Simulation summary

Within PBEsol, an α-PbO₂-type TiO₂ supercell (16 formula units) containing 1 Si on the Ti sublattice (stress-free) (remark: the same calculation in r2SCAN+rVV10 missed its lab check; these methods wrongly put other TiO2 phases below rutile; the α-PbO2-type cell's phonons weren't tested) is found to have a relative phase energy E − E(rutile) of -15.6 meV per formula unit.

Within HSE06 on r2SCAN+rVV10 geometries, a brookite TiO₂ supercell of 8 formula units with 2 Ti replaced by Al and 1 O removed (lowest arrangement found, stress-free) (remark: the same calculation in r2SCAN+rVV10 missed its lab check; a lower form of the rutile cell exists; a lower form of the brookite cell exists; these methods wrongly put other TiO2 phases below rutile; the brookite cell's phonons weren't tested) is found to have a relative phase energy E − E(rutile) of -47.3 meV per formula unit.

anatase TiO₂:Nd (2 Nd replacing Ti, 1 O vacancy, 16-formula-unit cell) (lowest arrangement found, stress-free) was studied in LDA (remark: the same calculation in r2SCAN+rVV10 missed its lab check; the rutile cell is partly reconstructed; the rutile cell can't hold a distortion that may lower it; these methods wrongly put other TiO2 phases below rutile), where its relative phase energy E − E(rutile) equals -28.9 meV per formula unit.